DFT results

When Zr6C2O (No. 136) (at the lattice parameters of Ti6C2O) is calculated with HSE06, the density of states within about 0.4 eV of the Fermi level is 0.394 states/eV per atom. When HfTiRh6In4 (Amm2) (+1% biaxial strain in the (001) plane) is calculated with r2SCAN, the density of states within about 0.4 eV of the Fermi level is 0.444 states/eV per atom, the energy relative to the unstrained cell is 2.081 meV/atom and the mean in-plane stress, positive in tension is 2.173 GPa. When Hf3Nb3N4O6 (No. 38) is calculated with r2SCAN (remark: doubtful: the average over energy may be far from the value at the Fermi level itself, and can even change the other way), the density of states within about 0.4 eV of the Fermi level is 0.269 states/eV per atom. When YNi4Si6 (No. 121) (at the lattice parameters of YRu4Si6) is calculated with rSCAN, the density of states within about 0.4 eV of the Fermi level is 0.440 states/eV per atom. When Zr4Ag3Pd5Sn4 (No. 215) is calculated with PBEsol+SOC, the density of states within about 0.4 eV of the Fermi level is 0.359 states/eV per atom. When Sc3PSe2 (No. 15) is calculated with r2SCAN, the density of states within about 0.4 eV of the Fermi level is 0.437 states/eV per atom. When In3Ga5N5As3 (No. 25) is calculated with r2SCAN, the density of states within about 0.4 eV of the Fermi level is 0.076 states/eV per atom. We ran LDA on ScTi3Bi2P2 (P3m1) (P3m1 order with 24% unlike pairs) (remark: doubtful: a label or description may not fit the structure that was computed) and found that its density of states within about 0.4 eV of the Fermi level is 0.667 states/eV per atom. When Ru2CuAl6 (No. 15) is calculated with AM05, the density of states within about 0.4 eV of the Fermi level is 0.473 states/eV per atom. We ran PBEsol on TaAlSi (No. 11) (ε_biax = +0.75% in the (010) plane) and found that its density of states within about 0.4 eV of the Fermi level is 0.377 states/eV per atom, its energy relative to the unstrained cell is 0.935 meV/atom and its mean in-plane stress, positive in tension is 1.507 GPa. When CrMn3Te8 (R-3m) is calculated with rev-vdW-DF2+SOC, the density of states within about 0.4 eV of the Fermi level is 0.557 states/eV per atom, the largest spin moment on one atom is 2.974 μB and the largest orbital moment on one atom, in size is 0.071 μB. We ran rev-vdW-DF2 on Y6As2SbBi3 (No. 12) and found that its density of states within about 0.4 eV of the Fermi level is 0.176 states/eV per atom. When Hf2CoIn (No. 123) (spin-paired calculation) is calculated with LDA, the density of states within about 0.4 eV of the Fermi level is 1.073 states/eV per atom. When W2Ir3Ru3 (P-3m1) is calculated with MS1, the density of states within about 0.4 eV of the Fermi level is 0.510 states/eV per atom. We ran TM on RhNi6Cu5 (No. 71) and found that its density of states within about 0.4 eV of the Fermi level is 1.183 states/eV per atom, its spin polarisation near the Fermi level is -28.84 % and its largest spin moment on one atom is 0.428 μB. When Ru3Ir (No. 156) (ε_biax = -3.6% in the (0001) plane) is calculated with r2SCAN, the density of states within about 0.4 eV of the Fermi level is 0.799 states/eV per atom, the energy relative to the unstrained cell is 94.20 meV/atom and the mean in-plane stress, positive in tension is -33.08 GPa. When Mo4Cr3WMn4Ga4 (No. 215) (at the lattice parameters of Mo4Cr3WMn4Al4) is calculated with PBEsol, the density of states within about 0.4 eV of the Fermi level is 0.814 states/eV per atom, the spin polarisation near the Fermi level is -44.10 % and the largest spin moment on one atom is 1.302 μB. We ran MS-PBEl on Hf4AlC3 (No. 194) (ε_biax = -0.5% in the (11-20) plane) and found that its density of states within about 0.4 eV of the Fermi level is 0.214 states/eV per atom. When Ta6CrMo5 (No. 71) is calculated with r2SCAN+SOC, the density of states within about 0.4 eV of the Fermi level is 0.809 states/eV per atom. We ran rev-vdW-DF2 on Mg4Ta2Ni3Pd3 (No. 123) (at the lattice parameters of Mg4Ta2Pd3Pt3) and found that its density of states within about 0.4 eV of the Fermi level is 0.607 states/eV per atom. When Mn4Co8ZnIn3 (No. 221) (ε_biax = -1% in the (110) plane) is calculated with HSE06, the density of states within about 0.4 eV of the Fermi level is 0.433 states/eV per atom, the spin polarisation near the Fermi level is -49.16 % and the largest spin moment on one atom is 3.901 μB. When ZnCuAl4O8 (No. 216) (2 GPa) is calculated with PBEsol, the density of states within about 0.4 eV of the Fermi level is 0.244 states/eV per atom, the spin polarisation near the Fermi level is -77.94 % and the largest spin moment on one atom is 0.606 μB. We ran LDA on Ti4NbMo3Fe4 (No. 10) and found that its density of states within about 0.4 eV of the Fermi level is 1.121 states/eV per atom. We ran r2SCAN on Zr4HfMoN6 (No. 12) and found that its density of states within about 0.4 eV of the Fermi level is 0.306 states/eV per atom, its shear modulus (Hill average) is 71.03 GPa, its Young's modulus (Hill average) is 186.0 GPa, its Poisson's ratio (Hill average) is 0.309, its longitudinal speed of sound in a polycrystal is 5.878 km/s and its transverse speed of sound in a polycrystal is 3.088 km/s. When SrCaIrAuIn4 (No. 1) (ε_biax = +2% in the (001) plane) is calculated with r2SCAN+SOC, the density of states within about 0.4 eV of the Fermi level is 0.451 states/eV per atom. When AgCuSnTe3 (P21/m) is calculated with HSE06, the density of states within about 0.4 eV of the Fermi level is 0.347 states/eV per atom. When ZrWN2 (No. 174) (ε_biax = -3% in the (0001) plane) is calculated with r2SCAN, the density of states within about 0.4 eV of the Fermi level is 0.158 states/eV per atom and the mean in-plane stress, positive in tension is -19.59 GPa. When Re3P (No. 82) is calculated with BEEF-vdW, the density of states within about 0.4 eV of the Fermi level is 0.672 states/eV per atom. When La8Y2Sb2SeS3 (No. 12) is calculated with LDA, the density of states within about 0.4 eV of the Fermi level is 1.007 states/eV per atom. When Li3NpSe4 (No. 69) is calculated with PBEsol+U, the density of states within about 0.4 eV of the Fermi level is 0.373 states/eV per atom, the spin polarisation near the Fermi level is 34.75 % and the largest spin moment on one atom is 3.022 μB. When Pb3ZrTiRuO9 (No. 38) is calculated with PBEsol+U, the density of states within about 0.4 eV of the Fermi level is 0.215 states/eV per atom, the spin polarisation near the Fermi level is -37.47 % and the largest spin moment on one atom is 1.306 μB. We ran r2SCAN+SOC on La4Ga3 (No. 148) and found that its density of states within about 0.4 eV of the Fermi level is 0.935 states/eV per atom.